According to BEEF-vdW on rescaled rev-vdW-DF2 geometries, subsurface F interstitial in Ru/Si-terminated RuSi(110) with the CsCl structure (weakest-bound F at 5.5 atoms/nm² (4/cell), most stable site at 2.15–4.3 Å depth, others still adsorbed) (remark: the same calculation in rev-vdW-DF2 missed its lab check on pure metals; a host atom moved far off its site; metastable, as a structure with a displaced host atom lies lower; reference state: metastable, as a structure with another adatom moved lies lower) has an energy relative to F on the surface of 4.60 eV.